Computed values

[HSE06 hybrid DFT] ScSeS (C2/m), neutral H interstitial, 36-atom cell (remark: doubtful: a missing or small moment may come from starting with too little spin, or none): calculated gap between filled and empty levels = 0.000 eV